monoclinic barium pyroborate (P21/c, no. 14); r2SCAN meta-GGA; vibrational free energy (50 K) 87 meV/atom; vibrational free energy (100 K) 84 meV/atom; vibrational free energy (200 K) 72 meV/atom; vibrational free energy (298 K) 53 meV/atom; vibrational free energy (600 K) -39 meV/atom; vibrational free energy (1000 K) -211 meV/atom
CaPb2UO6 (P21/c), electrons; HSE06+SOC (remark: The electrons are so heavy that they may hop rather than move in bands, which the calculation assumes); Seebeck coefficient at 300 K (doping 1e+18 per cm³) -757 μV/K; Seebeck coefficient at 300 K (doping 1e+19 per cm³) -559 μV/K; Seebeck coefficient at 300 K (doping 1e+20 per cm³) -361 μV/K; Seebeck coefficient at 300 K (doping 1e+21 per cm³) -167 μV/K